HSE06 predicts that chlorine substituting for oxygen in amorphous InGaZnO$_{4}$ generated with a cooling rate of 3 K/ps (at an O site with original Ga–O bond lengths of 1.89, 1.89 and 1.92 Å) (remark: a learned potential made the glass; not checked against measurements; one site in one model; includes a lasting rearrangement of the glass) has an incorporation energy of ½Cl$_{2}$ into the O vacancy (initial charge 0, final charge +1, Fermi energy at the CBM, negative if exothermic) of -2.05 eV and an incorporation energy of ½Cl$_{2}$ into the O vacancy (initial charge +2, final charge +1, Fermi energy at the CBM, negative if exothermic) of -0.46 eV.